Computed values

| crystal | symmetry | theory | result |
|---|---|---|---|
| K₂BaHgCl₆ | R3 | r2SCAN+rVV10 | computed electronic band gap 3.50 eV |
| Sc4Pt3Zn | R-3m | r2SCAN | interband contribution to ε2 at 3 eV 5.5; interband contribution to ε2 at 5 eV 14 |
| C₁₅H₁₆AgN₃O₃S | P1̄ | r2SCAN+rVV10 | energy separation ΔE to the next valence band 0.01 eV |
| K3Cd2Cl2F5 | I4/mmm | r2SCAN | energy separation ΔE to the next valence band 0.23 eV |